Simulation summary

PET-OMat-S (machine-learned potential) predicts that Ru4Ni (space group Immm) has a shear modulus (Hill average) of 139.9 GPa, a Young's modulus (Hill average) of 357.8 GPa, a Poisson's ratio (Hill average) of 0.279, a longitudinal speed of sound in a polycrystal of 6.279 km/s, a transverse speed of sound in a polycrystal of 3.477 km/s and an elastic Debye temperature of 486.9 K.
PET-OMAD-S (machine-learned potential) predicts that Cs2TlInCl6 (space group P4/mmm) has a shear modulus (Hill average) of 8.78 GPa, a Young's modulus (Hill average) of 23.40 GPa, an elastic constant C11 of 45.94 GPa, an elastic constant C12 of 11.87 GPa, an elastic constant C13 of 12.08 GPa and an elastic constant C33 of 45.75 GPa.
PET-OMat-S (machine-learned potential) predicts that tetragonal Pd$_5$Au (space group P4/mmm, tetragonal) has a shear modulus (Hill average) of 36.15 GPa, a Young's modulus (Hill average) of 100.7 GPa, an elastic constant C11 of 223.3 GPa, an elastic constant C12 of 101.6 GPa, an elastic constant C13 of 145.5 GPa and an elastic constant C33 of 177.1 GPa.
PET-MAD-S 1.6 (machine-learned potential) gives tetragonal Cu$_3$PTe$_4$ (space group I-42m, tetragonal) a shear modulus (Hill average) of 22.57 GPa, a Young's modulus (Hill average) of 59.79 GPa, an elastic constant C11 of 76.09 GPa, an elastic constant C12 of 49.15 GPa, an elastic constant C13 of 47.11 GPa and an elastic constant C33 of 73.24 GPa.
PET-MAD-S 1.6 (machine-learned potential) predicts that rhombohedral Sc$_2$YSe (space group R3m, rhombohedral) has a shear modulus (Hill average) of 38.09 GPa, a Young's modulus (Hill average) of 93.85 GPa, an elastic constant C11 of 106.7 GPa, an elastic constant C12 of 35.49 GPa, an elastic constant C13 of 32.75 GPa and an elastic constant C33 of 110.0 GPa.
MACE-MPA-0 (machine-learned potential) gives cubic MnRh$_2$Ga (space group Fm-3m, cubic) a shear modulus (Hill average) of 79.25 GPa, a Young's modulus (Hill average) of 209.0 GPa, an elastic constant C11 of 259.4 GPa, an elastic constant C12 of 158.3 GPa, an elastic constant C44 of 107.1 GPa and a Poisson's ratio (Hill average) of 0.319.
PET-OMat-S (machine-learned potential) gives tetragonal Au$_5$CoNi$_2$ (space group I4/mmm, tetragonal) a shear modulus (Hill average) of 32.70 GPa, a Young's modulus (Hill average) of 91.28 GPa, an elastic constant C11 of 177.9 GPa, an elastic constant C12 of 120.3 GPa, an elastic constant C13 of 137.7 GPa and an elastic constant C33 of 163.2 GPa.
GGA-PBEsol gives MgSnC2N4 (space group R-3m) a shear modulus (Hill average) of 19.32 GPa, a Young's modulus (Hill average) of 53.45 GPa, an elastic constant C11 of 80.54 GPa, an elastic constant C12 of 48.33 GPa and an elastic constant C13 of 72.17 GPa.
WC gives CuGaCl4 (space group I-4) a shear modulus (Hill average) of 7.09 GPa, a Young's modulus (Hill average) of 17.11 GPa, an elastic constant C11 of 14.05 GPa, an elastic constant C12 of 3.13 GPa and an elastic constant C13 of 10.20 GPa.
SevenNet-0 (machine-learned potential) predicts that BaBi2O6 (space group C2/c) has a shear modulus (Hill average) of 18.28 GPa, a Young's modulus (Hill average) of 50.58 GPa, a Poisson's ratio (Hill average) of 0.383, a longitudinal speed of sound in a polycrystal of 3.809 km/s, a transverse speed of sound in a polycrystal of 1.657 km/s and an elastic Debye temperature of 212.4 K.
MACE-MPA-0 (machine-learned potential) predicts that rhombohedral MnGe$_3$Te$_4$ (space group R-3m, rhombohedral) has a shear modulus (Hill average) of 26.92 GPa, a Young's modulus (Hill average) of 68.31 GPa, an elastic constant C11 of 81.01 GPa, an elastic constant C12 of 26.18 GPa, an elastic constant C13 of 38.49 GPa and an elastic constant C33 of 74.87 GPa.
r²SCAN predicts that B2 TiRu (remark: doubtful) has a shear modulus (Hill average) of 118.8 GPa, a Young's modulus (Hill average) of 304.1 GPa, an elastic constant C11 of 455.3 GPa, a Poisson's ratio (Hill average) of 0.280, a longitudinal speed of sound in a polycrystal of 6.746 km/s and a transverse speed of sound in a polycrystal of 3.729 km/s.
PET-OMat-S (machine-learned potential) gives rhombohedral Sc$_3$Ag$_3$MnSe$_8$ (space group R-3m, rhombohedral) a shear modulus (Hill average) of 8.57 GPa, a Young's modulus (Hill average) of 24.37 GPa, an elastic constant C11 of 85.95 GPa, an elastic constant C12 of 34.33 GPa, an elastic constant C13 of 40.00 GPa and an elastic constant C33 of 66.32 GPa.
PET-OMAD-S (machine-learned potential) predicts that cubic Rb$_2$AgRhCl$_6$ (space group Fm-3m, cubic) has a shear modulus (Hill average) of 13.53 GPa, a Young's modulus (Hill average) of 36.40 GPa, an elastic constant C11 of 62.91 GPa, an elastic constant C12 of 27.38 GPa, an elastic constant C44 of 11.26 GPa and a Poisson's ratio (Hill average) of 0.345.
PET-OMat-S (machine-learned potential) predicts that tetragonal TiCu$_2$Ga$_5$ (space group I4/mmm, tetragonal) has a shear modulus (Hill average) of 33.06 GPa, a Young's modulus (Hill average) of 88.75 GPa, an elastic constant C11 of 151.1 GPa, an elastic constant C12 of 54.56 GPa, an elastic constant C13 of 80.06 GPa and an elastic constant C33 of 112.6 GPa.
MACE-MPA-0 (machine-learned potential) predicts that orthorhombic Gd$_3$Pb$_7$ (space group Cmmm, orthorhombic) has a shear modulus (Hill average) of 22.79 GPa, a Young's modulus (Hill average) of 58.95 GPa, a Poisson's ratio (Hill average) of 0.293, a longitudinal speed of sound in a polycrystal of 2.682 km/s, a transverse speed of sound in a polycrystal of 1.451 km/s and an elastic Debye temperature of 156.1 K.
PET-OMat-S (machine-learned potential) predicts that orthorhombic Cd$_5$MgSTe$_5$ (space group Pmm2, orthorhombic) has a shear modulus (Hill average) of 13.75 GPa, a Young's modulus (Hill average) of 36.70 GPa, a Poisson's ratio (Hill average) of 0.335, a longitudinal speed of sound in a polycrystal of 3.298 km/s, a transverse speed of sound in a polycrystal of 1.644 km/s and an elastic Debye temperature of 169.2 K.
MACE-MPA-0 (machine-learned potential) gives trigonal CrRhGa (space group P3m1, trigonal) a shear modulus (Hill average) of 64.42 GPa, a Young's modulus (Hill average) of 169.7 GPa, an elastic constant C11 of 247.9 GPa, an elastic constant C12 of 102.0 GPa, an elastic constant C13 of 101.2 GPa and an elastic constant C33 of 292.7 GPa.
SevenNet-0 (machine-learned potential) predicts that orthorhombic La$_6$GeSb$_2$ (space group Amm2, orthorhombic) (remark: doubtful) has a shear modulus (Hill average) of 6.81 GPa, a Young's modulus (Hill average) of 19.47 GPa, a Poisson's ratio (Hill average) of 0.429, a longitudinal speed of sound in a polycrystal of 2.905 km/s, a transverse speed of sound in a polycrystal of 1.022 km/s and an elastic Debye temperature of 108.3 K.
N12 predicts that orthorhombic ordered In$_{0.75}$Al$_{0.25}$As$_{0.5}$Sb$_{0.5}$ (space group Pmm2, orthorhombic) has a shear modulus (Hill average) of 26.53 GPa, a Young's modulus (Hill average) of 67.61 GPa, a Poisson's ratio (Hill average) of 0.274, a Vickers hardness (empirical estimate) of 4.006 GPa, a longitudinal speed of sound in a polycrystal of 3.996 km/s and a transverse speed of sound in a polycrystal of 2.228 km/s.
MACE-MPA-0 (machine-learned potential) predicts that rhombohedral CaZnGe$_2$O$_6$ (space group R-3, rhombohedral) has a shear modulus (Hill average) of 51.23 GPa, a Young's modulus (Hill average) of 132.2 GPa, an elastic constant C11 of 252.3 GPa, an elastic constant C12 of 101.3 GPa, an elastic constant C13 of 27.58 GPa and an elastic constant C33 of 171.0 GPa.
PET-OMat-S (machine-learned potential) gives monoclinic YFeC$_2$ (space group Cc, monoclinic) a shear modulus (Hill average) of 72.15 GPa, a Young's modulus (Hill average) of 188.0 GPa, a Poisson's ratio (Hill average) of 0.303, a longitudinal speed of sound in a polycrystal of 6.660 km/s, a transverse speed of sound in a polycrystal of 3.540 km/s and an elastic Debye temperature of 512.0 K.
SevenNet-l3i5 (machine-learned potential) gives orthorhombic Co$_2$PtNi (space group Amm2, orthorhombic) a shear modulus (Hill average) of 58.75 GPa, a Young's modulus (Hill average) of 161.9 GPa, a Poisson's ratio (Hill average) of 0.378, a longitudinal speed of sound in a polycrystal of 4.853 km/s, a transverse speed of sound in a polycrystal of 2.152 km/s and an elastic Debye temperature of 314.4 K.
GGA-PBEsol predicts that trigonal BaZnBiH (space group P3m1, trigonal) has a shear modulus (Hill average) of 29.31 GPa, a Young's modulus (Hill average) of 71.20 GPa, an elastic constant C11 of 99.94 GPa, an elastic constant C12 of 25.88 GPa and an elastic constant C13 of 22.37 GPa.
PET-OMAD-S (machine-learned potential) gives tetragonal HfZr$_2$Mg$_3$ (space group I4/mmm, tetragonal) a shear modulus (Hill average) of 30.71 GPa, a Young's modulus (Hill average) of 80.48 GPa, an elastic constant C11 of 141.6 GPa, an elastic constant C12 of 5.28 GPa, an elastic constant C13 of 65.42 GPa and an elastic constant C33 of 81.49 GPa.
PET-OMat-S (machine-learned potential) predicts that orthorhombic CoPt$_5$ (space group Amm2, orthorhombic) has a shear modulus (Hill average) of 52.64 GPa, a Young's modulus (Hill average) of 146.5 GPa, a Poisson's ratio (Hill average) of 0.391, a longitudinal speed of sound in a polycrystal of 3.940 km/s, a transverse speed of sound in a polycrystal of 1.665 km/s and an elastic Debye temperature of 226.9 K.
PET-OMAD-S (machine-learned potential) gives rhombohedral zinc germanium dinitride (ZnGeN$_2$) (space group R3m, rhombohedral) a shear modulus (Hill average) of 78.27 GPa, a Young's modulus (Hill average) of 201.6 GPa, an elastic constant C11 of 283.2 GPa, an elastic constant C12 of 111.2 GPa, an elastic constant C13 of 81.60 GPa and an elastic constant C33 of 308.4 GPa.
PET-MAD-S 1.6 (machine-learned potential) gives orthorhombic Mg$_2$CuGaSe$_4$ (space group Aem2, orthorhombic) a shear modulus (Hill average) of 22.13 GPa, a Young's modulus (Hill average) of 58.44 GPa, a highest zone-centre vibration of the computed cell of 317.9 cm⁻¹, an energy relative to the I-42m order of 6.763 meV/atom, a Poisson's ratio (Hill average) of 0.320 and a longitudinal speed of sound in a polycrystal of 4.418 km/s.
PET-OMat-S (machine-learned potential) predicts that CdV2Se4 (space group C2/m) has a shear modulus (Hill average) of 18.47 GPa, a Young's modulus (Hill average) of 49.43 GPa, a Poisson's ratio (Hill average) of 0.338, a longitudinal speed of sound in a polycrystal of 3.521 km/s, a transverse speed of sound in a polycrystal of 1.740 km/s and an elastic Debye temperature of 212.1 K.
PET-OMat-S (machine-learned potential) gives orthorhombic TaCo$_6$Ag$_5$ (space group Cmmm, orthorhombic) a shear modulus (Hill average) of 50.71 GPa, a Young's modulus (Hill average) of 134.1 GPa, a Poisson's ratio (Hill average) of 0.322, a longitudinal speed of sound in a polycrystal of 4.314 km/s, a transverse speed of sound in a polycrystal of 2.209 km/s and an elastic Debye temperature of 303.5 K.
PET-OMat-S (machine-learned potential) gives orthorhombic Ag$_3$Cu$_3$Ga$_2$ (space group Pmmm, orthorhombic) a shear modulus (Hill average) of 22.50 GPa, a Young's modulus (Hill average) of 62.75 GPa, a Poisson's ratio (Hill average) of 0.395, a longitudinal speed of sound in a polycrystal of 3.791 km/s, a transverse speed of sound in a polycrystal of 1.582 km/s and an elastic Debye temperature of 215.6 K.
PET-OMat-S (machine-learned potential) gives Lu2GeTe (space group I-42d) a shear modulus (Hill average) of 3.40 GPa, a Young's modulus (Hill average) of 9.91 GPa, an elastic constant C11 of 39.16 GPa, an elastic constant C12 of 37.45 GPa, an elastic constant C13 of 35.64 GPa and an elastic constant C33 of 47.89 GPa.